r2SCAN+U gives K2UBr2Cl4 (No. 12) a calculated band gap of 1.73 eV.

r2SCAN+rVV10 predicts that La2RhS (No. 63) has an elastic constant (C44) of 31.3 GPa, an elastic constant (C55) of 58.1 GPa and an elastic constant (C66) of 18.6 GPa.